formula  symmetry  functional  formation enthalpy [eV per atom]
Cs<sub>3</sub>NbF<sub>7</sub>  Cm, no. 8  r²SCAN  -3.17
Y<sub>2</sub>NiZn<sub>5</sub>  Cmcm, no. 63  r²SCAN  -0.35
SrWON<sub>2</sub>  P2<sub>1</sub>/c, no. 14  r²SCAN  -1.59
Mg2PtAu  P4/mmm  r²SCAN  -0.74
ScWTcOs  F-43m  r²SCAN  -0.33
Co<sub>5</sub>Ni  Cm, no. 8  r²SCAN  0.01
Sr4CdF10  I4/m  r²SCAN  -3.88
C<sub>18</sub>H<sub>28</sub>CoN<sub>6</sub>O<sub>12</sub>  P-1, no. 2  r2SCAN+rVV10  -0.52
Pd<sub>3</sub>AuBi<sub>6</sub>Sb<sub>2</sub>  R-3, no. 148  r2SCAN+rVV10  -0.18
Ti3MoGa2  Cmmm  r²SCAN  -0.49
Mg5Pd3Zn  P63/mcm  r²SCAN  -0.47
Gd<sub>2</sub>NF<sub>3</sub>  Ibam, no. 72  r²SCAN  -3.47